Computed values

[SOGGA] MnP-type IrSi in Pnma, (110) slab, 9.8 Å thick layer (remark: doubtful: it includes the strain energy of another functional's geometry): surface energy per unit area = 2.5 J m-2
[DFT-r2SCAN] Ba2MgAl3Ge4 in P-4m2, neutral Ge vacancy (site 3 of 3), 30-atom cell: avg. 1NN radial relaxation around the defect (+ outward, − inward) = -0.146 Å, maximum host-atom displacement = 0.295 Å
[DFT-PBEsol] Sr4 Te5 Y1 in I4/m: E_form = -1.6 eV/atom
[DFT-r2SCAN] Ag7 Al1 in P1̄, neutral Ag-site vacancy (site 3 of 4), 24 atoms per supercell: density of states within about 0.4 eV of the Fermi energy = 0.272 states/eV per atom
[DFT-r2SCAN] Al2 P1 Sb1 in I4̄2d, (110) slab, 4.1 Å thick layer: conduction band minimum below the vacuum level = 3.6 eV
[SCAN] Au4 In1 Si3 Sr2 in P4̄m2, substitutional Pt on the Au site (site 1 of 3), 25% Pt doping: density of states within about 0.4 eV of the Fermi energy = 0.393 states/eV per atom
[DFT-PBEsol] Ba1 Ge1 In1 Pd2 in P4/nmm, (100) slab, 9.0 Å thick layer: WF = 3.4 eV
[BEEF-vdW] Cd4 S1 Se5 Sn4 Te2 in I4mm (remark: doubtful: it includes the strain energy of another functional's geometry): Cd₂Sn₂Se₃Te–Cd₂Sn₂S₃Te mixing energy (P4mm endmembers as reference) = 2.536 meV/atom
[PET-MAD-S 1.6 (machine-learned potential)] CsNaSb in I4/mmm, (100) surface, 5.5 Å film: surface energy per unit area = 0.3 J m-2
[DFT-HSE06] LuScO2 in R-3m, (11-20) surface, 5.2 Å film: ionization potential (IP) = 2.6 eV
[DFT (LDA)] BaNi3Zn2 in P6/mmm, Ga substituting for Zn, 25% Ga: density of states within about 0.4 eV of the Fermi energy = 0.503 states/eV per atom
[SevenNet-l3i5+D3(BJ) (machine-learned potential)] I6 Mn2 Pb1 in C2/m: bulk modulus B = 17 GPa